First-principles data

| Compound | Symmetry | Case | Theory | DOS near EF (about ±0.4 eV) [states/eV per atom] |
|---|---|---|---|---|
| Sr2NiCu3Si2 | P3m1 | neutral Si-on-Cu antisite (site 1 of 3), 32-atom cell | BEEF-vdW | 0.419 |